Simulation summary

## Dy2NiMnO6 (space group P21/c)
r²SCAN+U results
heat of formation: -2.9 eV per atom

## hexagonal InAlO3 (space group #194)
an optimally tuned hybrid (PBE-based) results
SR exact-exchange weight from optimal tuning: 32.1 %
Wannier spread Ω of the orbital used for tuning: 0.97 Å²